α-quartz GeO₂, N hopping between interstitial positions, charge state -1 by CCSD(T) embedded in RPA+ (remark: this method missed its lab check) => migration energy Em for 3D transport 1.77 eV
Ca₄P₆O₁₉ [P1̄], Cl on the O site (Cl_O), site 2i at 0.18 0.97 0.44 by r2SCAN with HSE06 band edges => (+1/-1) level relative to the valence band maximum 4.62 eV, (+1/-1) level's depth below the conduction band minimum 2.82 eV